pyrochlore Hf2La2O7 [Fd-3m, #227] was studied in PBEsol, at the ground state's structure, where its estimated EC − E_5d(Ce³⁺) equals 0.56 eV.